Computed values

r2SCAN+rVV10 predicts that ScGe$_{2}$SbTe$_{5}$ (P3m1, no. 156) (under 3 GPa) has a volume of 27 Å³/atom.
OFR2 predicts that InSbSTe$_{2}$ (Imm2, no. 44) has a density of states within about 0.2 eV of the Fermi level of 0.480 states/eV per atom.